Computed values

formula; case; functional; remark; result
OH- and NH-covered beta-phase Si3N4(0001) (6.0 and 6.0 per nm², respectively); Ta atom (bonded to 5 Cl, and to O of the surface) of intact adsorbed TaCl5, adsorbed at an areal density of 0.67/nm²; r2SCAN ΔSCF on r2SCAN+rVV10 geometries; "its lab check passed, but had no case like this; the surface is metastable, as it has a lower form; its calibration, in a metal, may not carry over; a bond of the surface opens; less sure, as electrons probably drifted into a level that the hole pulls down; less sure for a transition metal in a compound"; core-level Ta 4f7/2 binding energy (from the vacuum level of the adsorbate-free surface, calibrated to one measured line) 32.29 eV
structurally distorted (100)-oriented cubic TaN with a bare surface; "surface Ta atom (bonded to 5 N, and to C of the adsorbate; 0.5 Å below the adsorbate-free surface's top heavy atom; one of 2 alike) beside intact adsorbed pyrrole, adsorbed at an areal density of 0.65/nm²"; PBEsol ΔSCF on r2SCAN+rVV10 geometries; "its lab check passed, but had no case like this; the thin slab distorts; the surface is metastable, as it has a lower form; the slab is probably too thin, so it may be 0.4 eV off; its calibration, in a metal, may not carry over"; core-level Ta 4f7/2 binding energy (from the Fermi level, calibrated to one measured line) 23.54 eV
bare Ta(110); "surface Ta atom (bonded to 10 Ta, and to 2 Cl of the adsorbate; 0.1 Å above the adsorbate-free surface's top heavy atom; one of 2 alike) beside reacted TaCl5 (split into Cl3Ta (on Ta) and 2 × Cl (on Ta)), coverage 0.81 per nm²"; r2SCAN ΔSCF on r2SCAN+rVV10 geometries; "its lab check passed, but had no case like this; other products may be lower"; "core-level Ta 4f7/2 binding energy (from the Fermi level, calibrated to one measured line) 22.20 eV; core-level Ta 4f7/2 binding-energy shift (relative to the substrate's own line) 0.63 eV; initial-state part of the Ta 4f7/2 shift (relative to the substrate's own line) 0.76 eV; final-state (screening) part of the Ta 4f7/2 shift (relative to the substrate's own line) -0.13 eV"
Si0.5Ge0.5(100)-p(2×2) (clean, asymmetric-dimer model); Ta atom (bonded to 5 Cl, and to Ge of the surface) of intact adsorbed TaCl5, adsorbed at an areal density of 0.82/nm²; PBEsol ΔSCF on r2SCAN+rVV10 geometries; "its lab check passed, but had no case like this; one random arrangement of the alloy; partly dissociated, with a bond stretched by over 18%; its calibration, in a metal, may not carry over; less sure, as electrons probably drifted into a level that the hole pulls down; less sure for a transition metal in a compound"; core-level Ta 4f7/2 binding energy (from the vacuum level of the adsorbate-free surface, calibrated to one measured line) 30.25 eV
amorphous Ta2O5 with 4.7 OH per nm²; "surface Ta atom (bonded to 5 O, and to N of the adsorbate; 3.7 Å below the adsorbate-free surface's top heavy atom) beside intact adsorbed pyridine, coverage 0.79 per nm²"; PBEsol ΔSCF on r2SCAN+rVV10 geometries; "its lab check passed, but had no case like this; one small patch, and a learned potential made the glass; the surface is metastable, as it has a lower form; its calibration, in a metal, may not carry over; less sure for a transition metal in a compound"; core-level Ta 4f7/2 binding energy (from the vacuum level of the adsorbate-free surface, calibrated to one measured line) 30.21 eV
amorphous HfO2 with 6.7 OH groups/nm²; "Ta atom (in C8H24N4Ta; bonded to 4 N, and to 2 O of the surface) of the adsorbed product of the step O-H* + Ta(NMe2)5 → O-Ta(NMe2)4* + HNMe2, adsorbed at an areal density of 0.84/nm²"; r2SCAN ΔSCF on r2SCAN+rVV10 geometries; "its lab check passed, but had no case like this; one small patch, and a learned potential made the glass; its calibration, in a metal, may not carry over; the product may have lower forms; less sure for a transition metal in a compound"; core-level Ta 4f7/2 binding energy (from the vacuum level of the adsorbate-free surface, calibrated to one measured line) 29.81 eV
bare (100)-oriented silicon surface with asymmetric dimers in a primitive (2×2) pattern; "Ta atom (in C12H29N3Ta; bonded to 3 N, and to Si of the surface) of reacted Ta(NtBu)(NEt2)3 (split into C12H29N3Ta (on Si) and C4H10N (on Si)), adsorbed at an areal density of 0.42/nm²"; PBEsol ΔSCF on r2SCAN+rVV10 geometries; "its lab check passed, but had no case like this; its calibration, in a metal, may not carry over; other products may be lower; less sure, as electrons probably drifted into a level that the hole pulls down; less sure for a transition metal in a compound"; core-level Ta 4f7/2 binding energy (from the vacuum level of the adsorbate-free surface, calibrated to one measured line) 29.07 eV
hydroxyl-covered monoclinic ZrO2(-111) with a bridging OH density of 4.5 × 10¹⁴ cm⁻²; "Ta atom (in C12H29N3Ta; bonded to 3 N, and to 2 O of the surface) of the adsorbed product of the step O-H* + Ta(NtBu)(NEt2)3 → O-Ta(NtBu)(NEt2)2* + HNEt2, adsorbed at an areal density of 0.75/nm²"; r2SCAN ΔSCF on r2SCAN+rVV10 geometries; "its lab check passed, but had no case like this; its calibration, in a metal, may not carry over; the product may have lower forms; less sure for a transition metal in a compound"; core-level Ta 4f7/2 binding energy (from the vacuum level of the adsorbate-free surface, calibrated to one measured line) 29.33 eV